DFT results

Co substituting for Ir at the Σ5 (310)[001] symmetric tilt grain boundary in IrAl with the CsCl structure, one solute atom per 0.85 nm² by RPBE (remark: not checked against measurements) => lowest segregation energy, referenced to a substitutional site in bulk IrAl (negative values favour segregation) 0.23 eV
monoclinic HfO2 (P21/c), Cr on Hf's site, charge +1, spin 1/2, about C1 symmetry, nucleus: O with 1 Cr at 1.77 Å and 2 Hf at 2.15 to 2.19 Å, 1.77 Å from the atom with the most spin by HSE06 => ¹⁷O HFC principal value A_ii (lowest in magnitude) 10.8 MHz, oxygen-17 hyperfine interaction tensor eigenvalue with the middle absolute value -21.0 MHz, ¹⁷O HFC principal value A_ii (greatest in magnitude) 21.7 MHz, core-polarization contribution to the ¹⁷O isotropic hyperfine coupling constant 0.58 MHz
gaseous Ir(MeCp)(CO)⁻, doublet, anion of: carbonyl(methylcyclopentadienyl)iridium by ωB97X-D3(BJ) => distance from the Ir centre to the nearest ligand C atom 1.801 angstrom, longest Ir–C distance from the central atom to a ligand 2.331 angstrom, C-Ir-MeCp angle 153 degrees
MeCp adsorbed on Ir(211) by rev-vdW-DF2 => minimum bond length from adsorbed-species carbon to surface iridium 2.15 angstrom, longest C-C bond length in the adsorbate 1.50 angstrom
amorphous SiO2 with a surface OH concentration of 4.1 per nm², reaction OH* + MeSO3H → O3SMe* + H2O (surface group's replacement), 1.45 nm² cell by r²SCAN+rVV10 (remark: one patch of a glass that a learned potential made) => product-state bond length of the newly formed Si–O bond 1.66 angstrom
amorphous phase of Si2N2O, reaction Si-O + HBr → Si-Br + H-O of one molecule with one Si-O bond, at one 1.62 Å bond picked for a low transition state, with the attacked Si bonded to 2 O and 2 N, and the leaving O to 2 Si at an angle of 120° to the bond by rev-vdW-DF2 on r²SCAN+rVV10 geometries (remark: the same calculation in r2SCAN+rVV10 missed its lab check on reaction energies; a learned potential made the glass; the attacked bond doesn't fully break) => reaction energy relative to the gas-phase molecule and the pristine glass (negative = exothermic) 0.65 eV
lone platinum atom on a free-standing one-layer 1T-HfSe2 membrane with one missing Se atom in the top face, at the transition state for passing through by r²SCAN+rVV10 => out-of-plane position relative to the sheet centre plane 0.10 angstrom, QTAIM charge of Pt -1.06 e, site-projected moment of Pt (Hirshfeld scheme) 0.00 Bohr magnetons, net magnetic moment (spin) 0 Bohr magnetons, nearest-neighbor Pt–Hf distance 2.50 angstrom, deformation energy of the sheet 1.00 eV
interface formed by the (0001) surface of hcp rhenium and the (111) surface of fcc rhodium, listed from the bottom up, strained by up to 1.3%, close-packed rows parallel by r2SCAN (remark: an idealized interface) => Bader charge per area on the lower Re (positive = electron loss) 3.0 e/nm², net Bader charge per unit area of the upper Rh -3.0 e/nm²
Ru(C2H5)(CO)* → Ru(CO)* + C2H5* on Ru(0001) by rev-vdW-DF2 => length of the breaking Ru-C bond in the transition state 2.78 angstrom, rigid-slab imaginary frequency at the first-order saddle point, given as a positive number 71 1/cm, net charge on the adsorbate at the saddle point (Bader partitioning) -0.33 e, ΔZPE‡ (forward) -0.05 eV
sublimation 1/2 Ga2(dmae)2(Me)4(s) → GaC6H16NO(g), molecular crystal, space group Pna21, hypothetical packing copied from the In analogue by r²SCAN-D4//rev-vdW-DF2 (remark: the same calculation in rev-vdW-DF2 missed its lab check on differences between like compounds) => sublimation energy at 0 K without ZPE 107.0 kJ/mol, Δ_subH at 298 K 102.1 kJ/mol
TiN(111), with a full layer of O in the places of the next N, after adsorbing 19.4 F per nm², reaction 1/2 F2(g) → F(surface), 0.93 nm² cell by r²SCAN+rVV10 (remark: not checked against measurements; a rebuilt layer, which a real surface needn't reach) => mean ΔE_rxn from zero up to this coverage -3.61 eV, coverage-averaged reaction energy, 12.9 nm⁻² → this coverage -3.43 eV
fluorine-doped silicate glass (SiOF) with 7 at% F (Si36F8O68 supercell), one HF molecule, at one cell's bottleneck, in a ring of 7 Si and 7 O atoms, centred 2.06 Å from the nearest atom of the undisturbed glass, closest contact H to O 1.77 Å by r²SCAN+rVV10 (remark: the glass is a bond-switching model) => jump length across the barrier 3.7 angstrom, Δr_max of the glass atoms (initial to final state of the jump) 0.5 angstrom, activation energy for that single hop out of the shallower well (coarser computational settings) 0.13 eV, energy barrier for that single jump from its lower-energy side at coarser settings 0.41 eV
SiMe3Cl adsorbed on bare Si0.5Ge0.5(100), with buckled dimers (p(2×2)), coverage 0.82 per nm², reacted: split into SiC3H9 (on Ge) and Cl (on Si), 1 Si-Cl bond opened by RPBE-D3//r²SCAN+rVV10 (remark: the same calculation in r2SCAN+rVV10 missed its lab check; one random arrangement of the alloy; other products may be lower) => energy of reactive adsorption from the gas phase, negative for exothermic adsorption -1.62 eV
amorphous In-Ga-Zn oxide (In:Ga:Zn = 4:1:1), In atom (bonded to 6 O; 3.97 Å from the defect) at interstitial H (charge -1; as a hydroxyl; nearest metals Ga at 2.5 Å, Zn at 2.7 Å, In at 2.7 Å, Zn at 3.1 Å and In at 3.2 Å) by r2SCAN (remark: not checked against measurements; a learned potential made the glass; it may ionize in a larger cell; metals trap two of the electrons, and in HSE06 such forms are almost never as stable as charge +1; without the cell's charged background, about 0.2 eV higher per unit of positive charge; with the core hole its sign may differ) => initial-state chemical shift of the In 1s binding energy from its mean in the defect-free film -0.04 eV, defect-induced initial-state shift in the In 1s binding energy of the same atom 0.10 eV
WSi2 (I4/mmm), free-standing 0.68 nm thick (110) film, 3 atomic layers, with 5.6 Cl atoms/nm² adsorbed in an ordered layer on the top face by RPBE on rescaled r²SCAN geometries => largest atomic moment, m_max 0.25 Bohr magnetons, minimum local magnetic moment (negative if antiparallel to the largest) 0.00 Bohr magnetons, Σμ_i over all atoms in the 10-atom cell 0.44 Bohr magnetons
otherwise H-terminated Si(110), gain peak (mostly the Si-H stretch of SiH bonded to three Si) in the infrared difference spectrum (after less before, reacting groups only, field normal to the surface, 20 cm-1 line width) of the step SiH2Cl* → SiH* + HCl(g) (at two bonded surface atoms (Si-SiH2Cl and Si-H)), 1.3 nm² cell by r²SCAN+rVV10 (remark: the product may have lower forms) => wave number (harmonic) 2145 1/cm